compound & case & method & remark & result \\
\hline
3C-SiC & vacancy–H defect pair (V$_\text{Si}$–H$_\text{i}$), 3C polytype, charge 0, spin 3/2, about C3v symmetry, nucleus: C with 1 H at 1.10 Å and 3 Si at 1.87 Å, 3.34 Å from the atom with the most spin & PBEsol on HSE06 geometries & a state with opposed spins is lower; not HSE06's ground state & isotropic ¹³C hyperfine coupling constant 3.77 MHz; dipolar part of the ¹³C hyperfine interaction, (A∥ − A$_{iso}$)/2 1.86 MHz; atomic spin population (Voronoi partitioning) 0.047 electrons \\
cubic diamond (C) & substitutional Cu (Cu$_\text{C}$), charge 0, spin 3/2, about Td symmetry, nucleus: C with 4 C at 1.50 to 1.55 Å, 2.56 Å from the atom with the most spin, mean of 12 alike & DFT-HSE06 & - & isotropic ¹³C hyperfine coupling constant -3.66 MHz; dipolar part of the ¹³C hyperfine interaction, (A∥ − A$_{iso}$)/2 0.87 MHz; atomic spin population (Voronoi partitioning) 0.009 electrons; spin-up minus spin-down s occupation in the atom's PAW sphere -0.002 electrons; atomic p spin population ρ$_p$ (PAW sphere) -0.002 electrons \\